crystal & system & functional & remark & solution energy (taking up bixbyite Lu2O3 and giving off hexagonal La2O3) [eV per Lu] & vacuum-level step change ΔΔE_vac (doped minus undoped, dopant side minus opposite side) [eV] \\
\hline
free-standing (0001) film of 6 cation layers cut from hexagonal (P-3m1) La$_{2}$O$_{3}$ & p(2×2), bare surfaces, 1 Lu_La per 53 Å² cell in the first subsurface cation layer, hkl on a = 3.9, b = 3.9, c = 6.1 Å & PBEsol on r2SCAN+rVV10 geometries & not checked against measurements & 0.455 & 0.05 \\